Calculated properties

r²SCAN gives Y2Fe2ZnSi3 (No. 38) an average volume per atom of 17 Å^3/atom.

r2SCAN+U predicts that Tl3FeF6 (No. 14) has an average volume per atom of 18 Å^3/atom.

r2SCAN+D4 gives YNbN2I2 (C2/m) an average volume per atom of 25 Å^3/atom.

r2SCAN+U predicts that LiZnFeF6 (No. 113) has an average volume per atom of 11 Å^3/atom.